| formula | symmetry | theory | E_form [eV per atom] |
|---|---|---|---|
| BaMgAu2Ga | I-4m2 | PET-OMat-S (machine-learned potential) | -0.61 |